First-principles data

- hexagonal MnRu3 (P63/mmc), Va_Mn^{×}, 24-atom cell: GGA-PBEsol (remark: doubtful) total magnetization of the cell 1.348 μB, largest single-site spin moment (m_max) 0.671 μB
- orthorhombic Zr2GeSiO8 (Cmm2), Va_Zr^{×} (site 2 of 2), 24-atom cell: mBJ (remark: doubtful) total magnetization of the cell 4 μB
- marcasite iron disulfide, Sb_S, 1 in 16: vdW-DF total magnetization of the cell 0.998 μB, largest single-site spin moment (m_max) 0.260 μB
- hexagonal WMoS4 (P-6m2), P_S (next to 3 Mo), 25% P: HSE (remark: doubtful) total magnetization of the cell 0.035 μB, largest single-site spin moment (m_max) 0.029 μB
- orthorhombic InAl2N3 (Cmc21), C_N (3-fold site), 16.7% C: r²SCAN total magnetization of the cell 1 μB, largest single-site spin moment (m_max) 0.307 μB
- trigonal silicon carbide (P3m1), P_Si (site 4 of 5), 5% P: GGA-PBE (remark: doubtful) total magnetization of the cell 0.101 μB, largest single-site spin moment (m_max) 0.003 μB
- rhombohedral Sc2LaAlO6 (R3), Cd_Al, 1 in 4: WC (remark: doubtful: a missing or small moment may come from starting with too little spin, or none) total magnetization of the cell 0.000 μB, largest single-site spin moment (m_max) 0.000 μB
- orthorhombic magnesium telluride (Cmc21), Va_Mg^{×}, under +1.5% of biaxial strain in the (10-10) plane, 32-atom cell: GGA-PBE total magnetization of the cell 2.001 μB, largest single-site spin moment (m_max) 0.225 μB
- Na2CoSnO4 (C2/m), Sb substituting for Co, 1 in 4: GGA-PBE total magnetization of the cell 8 μB, largest single-site spin moment (m_max) 2.303 μB
- trigonal InAl3N4 (P3m1), Va_In^{×}, 32-atom cell: r²SCAN (remark: doubtful) total magnetization of the cell 3 μB
- monoclinic Mg5ZnO6 (P2/m), P_O (site 1 of 4), 1 in 12: GGA-PBE (remark: doubtful: the moment doesn't fit the electron count, so bands are partly filled on this k-mesh) total magnetization of the cell 0.773 μB, largest single-site spin moment (m_max) 0.232 μB
- tetragonal Li4CaN2 (I41/amd), Mg_Li (12-fold site), 12.5% Mg: GGA-PBEsol (remark: doubtful) total magnetization of the cell 0.140 μB, largest single-site spin moment (m_max) 0.017 μB
- rhombohedral sodium yttrium sulfide (R-3m), Va_Y^{×}, 28-atom cell: mBJ total magnetization of the cell 3 μB, largest single-site spin moment (m_max) 0.364 μB
- monoclinic TaNbO5 (P21/m), P_O (next to 1 Nb and 1 Ta), 1 in 20: GGA-PBEsol total magnetization of the cell 1 μB, largest single-site spin moment (m_max) 0.894 μB
- cubic germanium nitride (I-43d), C_N, 1 in 16: mBJ total magnetization of the cell 1 μB, largest single-site spin moment (m_max) 0.441 μB
- hexagonal Co3Zn2O8 (P63mc), Va_Co^{×}, 26-atom cell: GGA-PBEsol total magnetization of the cell 9 μB, largest single-site spin moment (m_max) 0.985 μB